First-principles data

Q: What does vdW-DF-cx give for a trigonal ordered CdS₀.₅Se₀.₅(112̄0) slab in P3m1 (film thickness 8.4 Å)?
A: The valence band maximum below the vacuum level is 6.04 eV.

Q: What does HSE06 hybrid DFT give for the (001) surface of SnGe2Si2 in C2/m (11.0 Å film, hydrogen-capped)?
A: The valence band maximum below the vacuum level is 4.84 eV.

Task: estimate the HSE06 hybrid DFT result for the (110) surface of Pb3SSeTe in P21/m (7.7 Å film).
Answer: valence band maximum below the vacuum level 5.01 eV

Q: What does DFT (PBEsol) give for the (100) surface of RbSrSb in P4/nmm (8.4 Å film)?
A: The valence band maximum below the vacuum level is 3.27 eV.

Q: What does r2SCAN meta-GGA give for a monoclinic aluminum orthoniobate(010) slab in C2/c (film thickness 10.1 Å)?
A: The valence band maximum below the vacuum level is 7.25 eV.

Q: What does mTASK give for an orthorhombic mercury(II) selenide(100) slab in Pmn2₁ (film thickness 3.9 Å)?
A: The valence band maximum below the vacuum level is 5.08 eV.
Measurements on HgSe (F-43m) find an ionisation energy of 5.8 eV (photoelectric threshold).

Task: estimate the DFT (PBEsol) result for the (101) surface of CuSO4 in P-42c (7.9 Å film).
Answer: valence band maximum below the vacuum level 7.35 eV

Task: estimate the r2SCAN meta-GGA result for the (001) surface of NiSiO3 in C2/c (7.3 Å film) (remark: doubtful: the cells may differ in a second way, such as a distortion that only some of them made, so their differences needn't come from the stated change).
Answer: valence band maximum below the vacuum level 6.26 eV

Q: What does HSEsol give for the (11-20) surface of ScInAl2N4 in P3m1 (6.6 Å film)?
A: The valence band maximum below the vacuum level is 5.60 eV.

Q: What does HISS+SOC give for the (100) surface of In5PAs2Sb2 in Imm2 (8.8 Å film)?
A: The valence band maximum below the vacuum level is 5.37 eV.

Q: What does SOGGA give for an orthorhombic Cd1 Hg2 Se2 Te1(110) slab in Cmc2₁ (film thickness 19.8 Å)?
A: The valence band maximum below the vacuum level is 5.13 eV.

Q: What does HSEsol give for I(Br) in a sheet of C₃NH₅Br (1 in every 4 substituted) (remark: doubtful)?
A: The valence band maximum below the vacuum level is 7.18 eV.

Task: estimate the vdW-DF3-opt1 result for the (110) face of monoclinic BaInTaO₅ (barium indium tantalum oxide) in C2/c (film thickness 11.0 Å).
Answer: valence band maximum below the vacuum level 5.46 eV

Task: estimate the r2SCAN meta-GGA result for V(Sn)⁰ (next to 5 S and 1 Se) in a sheet of Pt1 S5 Se1 Sn2 (simulation box of 27 atoms) (remark: doubtful).
Answer: valence band maximum below the vacuum level 6.37 eV

Task: estimate the N12-SX result for a tetragonal As1 Cu1 O1 Th1(100) slab in P4/nmm (film thickness 7.9 Å) (remark: doubtful: this k-mesh is coarse for a metal).
Answer: valence band maximum below the vacuum level 3.04 eV

Q: What does AM05 give for Y(Sc) in a sheet of scandium(III) iodide (1 in every 8 substituted)?
A: The valence band maximum below the vacuum level is 6.12 eV.

Task: estimate the DFT-LDA result for a trigonal ordered Ga₀.₅Al₀.₅P₀.₇₅As₀.₂₅(112̄0) slab in P3m1 (film thickness 9.7 Å).
Answer: valence band maximum below the vacuum level 5.70 eV

Q: What does r2SCAN meta-GGA give for a (010)-oriented film of Ag2 Cu2 O6 Te1 (thickness ≈ 9 Å, indices referred to the ordered cell, Co substituted for the outermost Cu)?
A: The valence band maximum below the vacuum level is 5.07 eV.

Q: What does LDA+U give for a sheet of MgMn2O8 in P-3m1 (2 layers)?
A: The valence band maximum below the vacuum level is 8.55 eV.

Task: estimate the DFT (PBEsol) result for the (100) surface of Pb5CdS6 in C2/m (10.1 Å film).
Answer: valence band maximum below the vacuum level 5.37 eV

Task: estimate the HSEsol result for the (11-20) surface of RbLiPbCl6 in P312 (6.6 Å film).
Answer: valence band maximum below the vacuum level 8.55 eV

Task: estimate the HSE06 hybrid DFT result for a (001)-oriented film of KNaZnSe₂ (potassium sodium zinc selenide) (thickness ≈ 8 Å, indices referred to the ordered cell).
Answer: valence band maximum below the vacuum level 5.23 eV

Q: What does HSE06 hybrid DFT give for a monoclinic calcium metagermanate(001) slab in C2/c (film thickness 10.7 Å)?
A: The valence band maximum below the vacuum level is 6.73 eV.

Q: What does DFT (PBEsol) give for a monoclinic ordered Mg₀.₅Hg₀.₅S(010) slab in Cm (film thickness 5.7 Å)?
A: The valence band maximum below the vacuum level is 5.75 eV.